Calculated properties

Compound & Space group & Case & Method & Computed E$_{LUMO}$ − E$_{HOMO}$ [eV] \\
\hline
berndtite (tin disulfide) & #164 & neutral interstitial Sn (Sn$_\text{i}$), supercell of 27 atoms & LDA & 0.000 \\